First-principles data

formula	space group	system	functional	remark	γ_surf [J/m^2]
HfZr2	P6/mmm	(10-10) surface, 12.9 Å film	r2SCAN+D3(BJ)-ATM	-	2.31
tetragonal Ti₂Pt₂In intermetallic	P4/mbm, tetragonal	(100) face, 11.0 Å thick film	PET-MAD-S 1.6 (machine-learned potential)	-	1.98
tetragonal lanthanum cobalt iridium germanide LaCoIrGe₂ (100) surface	I4̄m2, tetragonal	4.1 Å thick film	GAM	doubtful: it includes the strain energy of another functional's geometry	1.11
tetragonal Zr₃PdZn₂ intermetallic	P4/mmm, tetragonal	(110) face, 9.4 Å thick film	DFT-PBEsol	-	1.81
BaBi3	Pm-3m	(111) surface, 11.7 Å film	PET-OMat-S (machine-learned potential)	-	0.24
TaPt4	I4/m	(101) surface, 13.3 Å film	DFT-PBEsol	-	2.53
rhombohedral NiAgAl₃ intermetallic	R3m, rhombohedral	(112̄0) face, 7.1 Å thick film	BEEF-vdW	doubtful: it includes the strain energy of another functional's geometry	1.15
tetragonal TiNi₂Cu intermetallic	P4/mmm, tetragonal	(110) face, 6.4 Å thick film	HSE12	doubtful: it includes the strain energy of another functional's geometry	1.88
rhombohedral cesium strontium bromide CsSrBr₃ (112̄0) surface	R3̄, rhombohedral	8.1 Å thick film	DFT-r2SCAN	-	0.17
trigonal cesium strontium manganese bromide Cs₂SrMnBr₆ (101̄0) surface	P3̄m1, trigonal	20.0 Å thick film	DFT-r2SCAN	-	0.09
tetragonal zirconium titanium bismuth antimonide Zr₂Ti₂BiSb (100) surface	I4mm, tetragonal	6.0 Å thick film	DFT (LDA)	doubtful: it includes the strain energy of another functional's geometry	1.88
Sc4Pd2CuIn	R-3m	(10-10) surface, 4.1 Å film	DFT-HSE06	doubtful: it includes the strain energy of another functional's geometry	1.38
orthorhombic CuSbSe (100) surface	Pmn2₁, orthorhombic	5.7 Å thick film	DFT-PBEsol	-	0.47
tetragonal Ag₅Cu₃ intermetallic	I4mm, tetragonal	(100) face, 9.9 Å thick film	DFT-HSE06	doubtful: it includes the strain energy of another functional's geometry	0.94
La2Pd2SiAs	P-6m2	(11-20) surface, 8.6 Å film	PET-OMAD-S (machine-learned potential)	-	1.16
trigonal strontium magnesium phosphide SrMg₂P₂ (112̄0) surface	P3̄m1, trigonal	6.4 Å thick film	DFT-PBEsol	-	0.99
rhombohedral In₅NP₃As (112̄0) surface	R3m, rhombohedral	4.1 Å thick film	DFT-PBEsol	-	0.44
orthorhombic NbWMo₄ intermetallic	Cmm2, orthorhombic	(100) face, 9.5 Å thick film	PET-MAD-S 1.6 (machine-learned potential)	-	3.38
orthorhombic GaAlNP (110) surface	Pmc2₁, orthorhombic	12.1 Å thick film	MACE-MPA-0 (machine-learned potential)	-	0.69
rhombohedral hafnium carbide Hf₃C₂ (112̄0) surface	R3̄m, rhombohedral	4.9 Å thick film	HISS	doubtful: it includes the strain energy of another functional's geometry	3.20
monoclinic MnAu₈Cu₂ intermetallic	C2/m, monoclinic	(001) face, 12.1 Å thick film	PET-OMat-S (machine-learned potential)	-	0.97
orthorhombic Mg₂LaPd intermetallic	Cmcm, orthorhombic	(010) face, 10.4 Å thick film	r2SCAN+SOC	doubtful: it includes the strain energy of another functional's geometry	0.96
rhombohedral titanium indium nitride Ti₂InN (112̄0) surface	R3m, rhombohedral	9.1 Å thick film	DFT-r2SCAN	-	1.86
monoclinic palladium silver telluride Pd₈AgTe₂ (100) surface	C2/m, monoclinic	13.8 Å thick film	DFT (LDA)	-	0.98